DFT results

Within AFQMC on cohesion (against r2SCAN), BaZrO3 (I4/mcm) is found to have an auxiliary-field quantum Monte Carlo correction to the cohesive energy of 0.03 eV atom⁻¹.
MgCdTeSe (R3m) was studied in AFQMC on cohesion (against r2SCAN+rVV10), where its auxiliary-field quantum Monte Carlo correction to the cohesive energy equals -0.14 eV atom⁻¹.